First-principles data

| Crystal | System | Method | Remark | Result |
|---|---|---|---|---|
| the gas-phase dissociation tBuNHNH2 → CH3C(CH2)(CH3)NHNH2 + H | parent molecule: tert-butylhydrazine | ωB97M-V//ωB97X-D3(BJ) | not checked against measurements | BDE(0 K) 4.32 eV |
| isolated neutral Xe–Os atom pair | lowest-energy state found, zero impact parameter, as a function of c.m. collision energy | scalar-relativistic r2SCAN | not checked against measurements | minimum internuclear distance at a collision energy of 300 eV 1.021 angstrom; minimum internuclear distance at a collision energy of 1000 eV 0.763 angstrom; minimum internuclear distance at a collision energy of 3000 eV 0.562 angstrom |
| magnesia | substitutional Ag impurity at the Mg site, ground-state structure at each charge state q | HSE06 | the supercell may bias an open shell's anisotropy; not checked against measurements | strain derivative of the defect formation energy, dE_f/dε, for biaxial tension in the (001) plane, q = +1, E_F at the VBM -80 meV/%; dE_f/dε (uniaxial stress ∥ [110], tensile ε > 0, q = +1, E_F = E_VBM) -38 meV/% |
| 180° ferroelectric domain wall parallel to (100) in the polar orthorhombic (Pca2_1) phase of HfO2 | with the tetragonal pattern reversed and the polar layers in register | r2SCAN+rVV10 | not checked against measurements | wall energy 268.1 mJ/m²; activation energy for concerted one-step motion of the full wall with oxygen crossing the cation plane 30.5 mJ/m²; field that removes the barrier for the whole wall to move at 0 K (with oxygen crossing the cation plane) 3.4 MV/cm; polarization change across the domain wall, with oxygen crossing the cation plane 136.1 μC cm⁻²; lattice expansion perpendicular to the wall plane -5 pm |